Calculated properties

amorphous HfO2 with 6.7 OH groups/nm², C atom (bonded to 3 H and O; one of 4 alike) of intact adsorbed Ti(OMe)4, coverage 0.84 per nm² by PBEsol ΔSCF on r2SCAN+rVV10 geometries (remark: not checked against measurements; one small patch, and a learned potential made the glass; a bond of the surface opens) => core-level C 1s binding-energy shift (relative to C bonded to 3 H and O in gaseous Ti(OMe)4) -1.40 eV
pristine (0001) facet of β-phase Si3N4, C atom (in C12H9Co2O6; bonded to O and Co, and to N of the surface; one of 2 alike) of reacted dicobalt hexacarbonyl tert-butylacetylene (split into C12H9Co2O6 (on N and Si) and H (on N)), coverage 0.67 per nm² by r2SCAN ΔSCF on r2SCAN+rVV10 geometries (remark: not checked against measurements; the surface is metastable, as it has a lower form; other products may be lower; less sure, as electrons probably drifted into a level that the hole pulls down) => core-level C 1s binding-energy shift (relative to C bonded to O and Co in gaseous CCTBA, a mean over 6 such atoms) -0.97 eV, final-state (screening) part of the C 1s shift (relative to C bonded to O and Co in gaseous CCTBA, a mean over 6 such atoms) -1.92 eV
Ru(0001), with a quarter layer of O in hcp hollows (2×2), C atom (bonded to H, 2 C and Ru; one of 5 alike) of intact adsorbed (2,4-dimethylpentadienyl)(ethylcyclopentadienyl)ruthenium, coverage 0.99 per nm² by r2SCAN ΔSCF on r2SCAN+rVV10 geometries (remark: not checked against measurements) => core-level C 1s binding-energy shift (relative to C bonded to H, 2 C and Ru in gaseous Ru(EtCp)(dmpd), a mean over 5 such atoms, after adding the adsorbate-free surface's work function) 0.43 eV, initial-state part of the C 1s shift (relative to C bonded to H, 2 C and Ru in gaseous Ru(EtCp)(dmpd), a mean over 5 such atoms, after adding the adsorbate-free surface's work function) 1.96 eV, final-state (screening) part of the C 1s shift (relative to C bonded to H, 2 C and Ru in gaseous Ru(EtCp)(dmpd), a mean over 5 such atoms, after adding the adsorbate-free surface's work function) -1.53 eV
hydroxylated α-Al2O3(0001) (15.3 bridging OH/nm²), C atom (in C4FeO4; bonded to O and Fe; C-O 1.15 Å, C-Fe 1.79 Å; one of 2 alike) of the adsorbed product of the step Fe(CO)5 → Fe(CO)4* + CO, coverage 0.73 per nm² by PBEsol ΔSCF on r2SCAN+rVV10 geometries (remark: not checked against measurements; the product may have lower forms; less sure, as electrons probably drifted into a level that the hole pulls down) => core-level C 1s binding-energy shift (relative to C bonded to O and Fe in gaseous Fe(CO)5, a mean over 5 such atoms) -2.20 eV
α-cristobalite SiO2(101) with OSiMe3 and OH coverages of 2.4 and 2.4 nm⁻², C atom (in a molecule with no bond to the surface; bonded to O and 2 C; one of 2 alike) of intact adsorbed acetylacetone (enol), coverage 0.61 per nm² by HSE06 ΔSCF on r2SCAN+rVV10 geometries (remark: not checked against measurements; one of several forms of this termination; at best metastable, as a reacted form is lower) => core-level C 1s binding-energy shift (relative to C bonded to O and 2 C in gaseous Hacac, C-O 1.25 Å, C-C 1.43 to 1.50 Å) -0.42 eV
unpassivated Si(111) surface in the 2×2 adatom–rest-atom structure, C atom (in C5H7O2; bonded to 3 H and C; one of 2 alike) of reacted acetylacetone (enol) (split into C5H7O2 (on Si) and H (on Si)), coverage 0.65 per nm² by PBEsol ΔSCF on r2SCAN+rVV10 geometries (remark: not checked against measurements; the real surface's full reconstruction is left out; other products may be lower; less sure, as electrons probably drifted into a level that the hole pulls down) => core-level C 1s binding-energy shift (relative to C bonded to 3 H and C in gaseous Hacac, a mean over 2 such atoms) -0.95 eV
amorphous Ta2O5 with 4.7 OH groups/nm², C atom (in C3H7AlO; bonded to H, O and 2 C) of the adsorbed product of the step O-H* + O-AlMe(OiPr)* → (O)2Al(OiPr)* + CH4 (earlier: AlMe2(OiPr) monomer binds at O-H and loses Me as CH4), coverage 0.79 per nm² by HSE06 ΔSCF on r2SCAN+rVV10 geometries (remark: not checked against measurements; one small patch, and a learned potential made the glass; the surface is metastable, as it has a lower form; the product may have lower forms) => core-level C 1s binding-energy shift (relative to C bonded to H, O and 2 C in gaseous AlMe2(OiPr)) -0.71 eV
bare β-Ga2O3(010), C atom (in CHO2; bonded to H and 2 O) of reacted HCOOH (split into CHO2 (on Ga) and H (on O)), coverage 0.73 per nm² by HSE06 ΔSCF on r2SCAN+rVV10 geometries (remark: not checked against measurements; the surface is metastable, as it has a lower form; other products may be lower; less sure, as electrons probably drifted into a level that the hole pulls down) => core-level C 1s binding-energy shift (relative to C bonded to H and 2 O in gaseous HCOOH) -0.42 eV
clean C54-TiSi2(001) slab, C atom (in C6MoO5; bonded to Mo, and to 2 Si and 2 Ti of the surface) of reacted Mo(CO)6 (split into C6MoO5 (on Si and Ti) and O (on Si and Ti)), coverage 0.64 per nm² by RPBE ΔSCF on r2SCAN+rVV10 geometries (remark: not checked against measurements; the thin slab distorts; the surface is metastable, as it has a lower form; other products may be lower) => core-level C 1s binding-energy shift (relative to C bonded to O and Mo in gaseous hexacarbonylmolybdenum, after adding the adsorbate-free surface's work function) -6.51 eV
clean p(2×2)-reconstructed Si0.5Ge0.5(100) surface with asymmetric dimers, C atom (bonded to 3 H and C; one of 2 alike) of intact adsorbed ZnEt2, coverage 0.82 per nm² by PBEsol ΔSCF on r2SCAN+rVV10 geometries (remark: not checked against measurements; one random arrangement of the alloy; at best metastable, as a reacted form is lower) => core-level C 1s binding-energy shift (relative to C bonded to 3 H and C in gaseous ZnEt2) -1.49 eV
H–Ge(100)(2×1) with one Ge–H bond per dimer atom, C atom (in C4H10AlO; bonded to 3 H and Al) of the adsorbed product of the step Ge-H* + AlMe2(OiPr) → Ge-AlMe(OiPr)* + CH4, coverage 0.78 per nm² by r2SCAN ΔSCF on r2SCAN+rVV10 geometries (remark: not checked against measurements; the product may have lower forms) => core-level C 1s binding-energy shift (relative to C bonded to 3 H and Al in gaseous AlMe2(OiPr)) -1.22 eV, initial-state part of the C 1s shift (relative to C bonded to 3 H and Al in gaseous AlMe2(OiPr)) 0.46 eV, final-state (screening) part of the C 1s shift (relative to C bonded to 3 H and Al in gaseous AlMe2(OiPr)) -1.68 eV
fluorinated wurtzite ZnO(10-10), with 11.9 F per nm², C atom (bonded to O and 2 C; one of 2 alike) of intact adsorbed hexafluoroacetylacetone (enol), coverage 0.75 per nm² by HSE06 ΔSCF on r2SCAN+rVV10 geometries (remark: not checked against measurements; the surface is metastable, as it has a lower form; at best metastable, as a reacted form is lower; a bond of the surface opens; less sure, as electrons probably drifted into a level that the hole pulls down) => core-level C 1s binding-energy shift (relative to C bonded to O and 2 C in gaseous Hhfac, a mean over 2 such atoms) 0.22 eV
Ir(111) (clean surface), C atom (in C6H5CoO; bonded to H, 2 C and Co; one of 5 alike) of the adsorbed product of the step CoCp(CO)2 → Co(C5H5)(CO)* + CO*, coverage 0.98 per nm² by r2SCAN ΔSCF on r2SCAN+rVV10 geometries (remark: not checked against measurements; the product may have lower forms) => core-level C 1s binding-energy shift (relative to C bonded to H, 2 C and Co in gaseous CoCp(CO)2, after adding the adsorbate-free surface's work function) -1.27 eV, initial-state part of the C 1s shift (relative to C bonded to H, 2 C and Co in gaseous CoCp(CO)2, after adding the adsorbate-free surface's work function) 1.12 eV
4H-SiC/SiO2 heterostructure formed on the polar faces (model no. 4), C atom (bonded to 1 C at 1.64 Å and 3 Si at 1.91 to 1.94 Å; 1.5 Å from the defect's centre; 1.3 Å into the 4H-SiC from the interface at the Si face (0001) of 4H-SiC) at a regular C-C bond with added NH (charge 0; 0.1 Å into the 4H-SiC from the interface at the Si face (0001) of 4H-SiC) in a stack by PBEsol ΔSCF on HSE06 geometries (remark: atoms' shifts narrowly missed their lab check; one small model of the interface; a bond of the stack has broken; the named bond stays whole, and another breaks) => core-level C 1s binding-energy shift (relative to the same atom without the defect) -0.09 eV, initial-state part of the C 1s shift (relative to the same atom without the defect) -0.09 eV, final-state (screening) part of the C 1s shift (relative to the same atom without the defect) 0.00 eV
clean monoclinic ZrO2(-111) surface, C atom (bonded to O and Co, and to O of the surface) of intact adsorbed CoCp(CO)2, coverage 0.75 per nm² by r2SCAN ΔSCF on r2SCAN+rVV10 geometries (remark: not checked against measurements; less sure, as electrons probably drifted into a level that the hole pulls down) => core-level C 1s binding-energy shift (relative to C bonded to O and Co in gaseous CoCp(CO)2) -0.90 eV, final-state (screening) part of the C 1s shift (relative to C bonded to O and Co in gaseous CoCp(CO)2) -1.67 eV
bare TiN (100) substrate, C atom (bonded to H, 2 C and Mg; one of 6 alike) of intact adsorbed MgCp2, coverage 0.86 per nm² by r2SCAN ΔSCF on r2SCAN+rVV10 geometries (remark: not checked against measurements; partly dissociated, with a bond stretched by over 18%; the hole is probably overscreened in this small cell; a charge-transfer final state, so the main line may lie higher) => core-level C 1s binding-energy shift (relative to C bonded to H, 2 C and Mg in gaseous MgCp2, after adding the adsorbate-free surface's work function) -1.85 eV, final-state (screening) part of the C 1s shift (relative to C bonded to H, 2 C and Mg in gaseous MgCp2, after adding the adsorbate-free surface's work function) -1.92 eV
clean NiSi(010) (Pnma setting, b the shortest axis), C atom (bonded to H and 2 C, and to Ni of the surface; one of 2 alike) of intact adsorbed aniline, coverage 0.89 per nm² by PBEsol ΔSCF on r2SCAN+rVV10 geometries (remark: not checked against measurements; the thin slab distorts; the surface is metastable, as it has a lower form) => core-level C 1s binding-energy shift (relative to C bonded to H and 2 C in gaseous aniline, a mean over 2 such atoms, after adding the adsorbate-free surface's work function) -0.68 eV
bare GaAs(110), C atom (bonded to O and 2 C, and to As of the surface) of intact adsorbed hexafluoroacetylacetone (enol), coverage 0.74 per nm² by PBEsol ΔSCF on r2SCAN+rVV10 geometries (remark: not checked against measurements) => core-level C 1s binding-energy shift (relative to C bonded to O and 2 C in gaseous Hhfac, 1.31, 1.36 and 1.52 Å from its heavy neighbours) -2.75 eV
bare In0.5Ga0.5As (110) substrate, C atom (bonded to 3 H and C; one of 2 alike) of intact adsorbed acetylacetone (enol), coverage 0.69 per nm² by HSE06 ΔSCF on r2SCAN+rVV10 geometries (remark: not checked against measurements; the alloy is an ordered stand-in; less sure, as electrons probably drifted into a level that the hole pulls down) => core-level C 1s binding-energy shift (relative to C bonded to 3 H and C in gaseous Hacac, a mean over 2 such atoms) -0.66 eV
hydroxylated anatase TiO2 (001) facet with 4.7 singly coordinated OH groups per nm², C atom (bonded to 3 H and N; 2.0 Å above the adsorbate-free surface's top heavy atom; one of 2 alike) of intact adsorbed HfCp(NMe2)3, coverage 0.78 per nm² by HSE06 ΔSCF on r2SCAN+rVV10 geometries (remark: not checked against measurements; the real surface's full reconstruction is left out; at best metastable, as a reacted form is lower) => core-level C 1s binding-energy shift (relative to C bonded to 3 H and N in gaseous HfCp(NMe2)3) -0.45 eV
bare AlN(10-10), C atom (in C4H10Ga; bonded to 2 H, C and Ga; one of 2 alike) of reacted GaEt3 (split into C4H10Ga (on Al and N) and C2H5 (on Al)), coverage 1.08 per nm² by HSE06 ΔSCF on r2SCAN+rVV10 geometries (remark: not checked against measurements; other products may be lower) => core-level C 1s binding-energy shift (relative to C bonded to 2 H, C and Ga in gaseous GaEt3) -0.17 eV
Co(0001) (clean surface), C atom (bonded to H and 2 C, and to 2 Co of the surface) of intact adsorbed CoCp2, coverage 1.19 per nm² by RPBE ΔSCF on r2SCAN+rVV10 geometries (remark: not checked against measurements; partly dissociated, with a bond stretched by over 18%; at best metastable, as a reacted form is lower) => core-level C 1s binding-energy shift (relative to C bonded to 4 H in gaseous CH4, after adding the adsorbate-free surface's work function) -1.51 eV
Cu(111) (clean surface), C atom (bonded to 3 H and N; one of 4 alike) of intact adsorbed Hf(NEtMe)4, coverage 0.67 per nm² by PBEsol ΔSCF on r2SCAN+rVV10 geometries (remark: not checked against measurements) => core-level C 1s binding-energy shift (relative to C bonded to 3 H and N in gaseous Hf(NEtMe)4, a mean over 4 such atoms, after adding the adsorbate-free surface's work function) -0.61 eV
bare Pt(111), C atom (in C5H16NSi2; bonded to 3 H and Si; one of 5 alike) of reacted SiMe3(NHSiMe3) (split into C5H16NSi2 (on Pt) and CH3 (on Pt)), coverage 0.94 per nm² by PBEsol ΔSCF on r2SCAN+rVV10 geometries (remark: not checked against measurements; other products may be lower) => core-level C 1s binding-energy shift (relative to C bonded to 3 H and Si in gaseous SiMe3(NHSiMe3), after adding the adsorbate-free surface's work function) -0.20 eV